Q: What does DFT-r2SCAN give for ScTcBe₂ (space group No. 225)?
A: The ΔEf is -0.1 eV atom⁻¹.

Q: What does linear response in r2SCAN give for Nb2GeB2 (space group P63/mmc)?
A: The total EPC strength is 0.38.